{"compound": "high-pressure clinoenstatite (MgSiO3)", "space_group": "C2/c", "system": "C substituting for O (4-fold site), 4.17% C", "method": "PBEsol", "net magnetic moment of the simulation cell (spin only) [μ_B]": 2, "largest single-site spin moment (m_max) [μ_B]": 0.929}
{"compound": "YLuTa2O8", "space_group": "C2", "system": "Ir-on-Ta substitution (site 1 of 2), 1/4 substitution", "method": "r²SCAN", "net magnetic moment of the simulation cell (spin only) [μ_B]": 2, "largest single-site spin moment (m_max) [μ_B]": 1.125}
{"compound": "SrMg2N2", "space_group": "P4mm", "system": "neutral N self-interstitial, supercell of 30 atoms", "method": "r²SCAN", "net magnetic moment of the simulation cell (spin only) [μ_B]": 1, "largest single-site spin moment (m_max) [μ_B]": 0.293}
{"compound": "SrLaAsSe", "space_group": "R3m", "system": "P-on-Se substitution, 1/7 substitution", "method": "optB88-vdW", "remark": "doubtful", "net magnetic moment of the simulation cell (spin only) [μ_B]": 0.183, "largest single-site spin moment (m_max) [μ_B]": 0.025}
{"compound": "B1 CdS", "system": "Er-on-Cd substitution, 1/16 substitution", "method": "r²SCAN", "remark": "doubtful", "net magnetic moment of the simulation cell (spin only) [μ_B]": 2.251, "largest single-site spin moment (m_max) [μ_B]": 2.551}
{"compound": "LiOsF6", "space_group": "R-3", "system": "Cl substituting for F, 16.7% Cl", "method": "r2SCAN+rVV10", "net magnetic moment of the simulation cell (spin only) [μ_B]": 3, "largest single-site spin moment (m_max) [μ_B]": 2.225}
{"compound": "K5AuO2Te", "space_group": "P4/mmm", "system": "neutral K vacancy (10-fold site), supercell of 36 atoms", "method": "r²SCAN", "net magnetic moment of the simulation cell (spin only) [μ_B]": 1, "largest single-site spin moment (m_max) [μ_B]": 0.115}
{"compound": "cubic perovskite BaMoO3", "space_group": "Pm-3m", "system": "Ce substituting for Ba, 25% Ce", "method": "PBEsol", "remark": "doubtful", "net magnetic moment of the simulation cell (spin only) [μ_B]": 1.171}
{"compound": "NbV2Al", "space_group": "Fm-3m", "system": "Mo-on-Nb substitution, 1/8 substitution", "method": "r²SCAN", "remark": "doubtful: the moment doesn't fit the electron count, so bands are partly filled on this k-mesh", "net magnetic moment of the simulation cell (spin only) [μ_B]": 0.592, "largest single-site spin moment (m_max) [μ_B]": 2.038}
{"compound": "CoNiCuSi", "space_group": "F-43m", "system": "Mn-on-Co substitution, 1/8 substitution", "method": "EV93", "remark": "doubtful: the run may have ended in a false, metastable or unconverged electronic or spin state", "net magnetic moment of the simulation cell (spin only) [μ_B]": 0.011, "largest single-site spin moment (m_max) [μ_B]": 0.004}
{"compound": "MgHgSe2", "space_group": "P1", "system": "Au-on-Hg substitution (site 2 of 2), 25% Au doping", "method": "LDA", "net magnetic moment of the simulation cell (spin only) [μ_B]": 0.907, "largest single-site spin moment (m_max) [μ_B]": 0.323}
{"compound": "Na3MoCl6", "space_group": "P-31c", "system": "neutral Na vacancy (site 1 of 2), supercell of 40 atoms", "method": "r²SCAN", "net magnetic moment of the simulation cell (spin only) [μ_B]": 11, "largest single-site spin moment (m_max) [μ_B]": 2.294}
{"compound": "Sc3In2GaN6", "space_group": "P-3m1", "system": "C-on-N substitution (next to 3 Ga and 3 In), 1/18 substitution", "method": "r²SCAN", "net magnetic moment of the simulation cell (spin only) [μ_B]": 1, "largest single-site spin moment (m_max) [μ_B]": 0.352}
{"compound": "Ni2Mo3O8", "space_group": "P63mc", "system": "Sb-on-Ni substitution (6-fold site), 1/4 substitution", "method": "r²SCAN", "net magnetic moment of the simulation cell (spin only) [μ_B]": 5}
{"compound": "B1 ZnO", "system": "Nb-on-Zn substitution, 1/16 substitution", "method": "r²SCAN", "remark": "doubtful: the moment doesn't fit the electron count, so bands are partly filled on this k-mesh", "net magnetic moment of the simulation cell (spin only) [μ_B]": 2.038, "largest single-site spin moment (m_max) [μ_B]": 1.372}
{"compound": "CaAl2O4", "space_group": "P21/m", "system": "Rh-on-Ca substitution, 1/4 substitution", "method": "PBEsol", "net magnetic moment of the simulation cell (spin only) [μ_B]": 3, "largest single-site spin moment (m_max) [μ_B]": 2.147}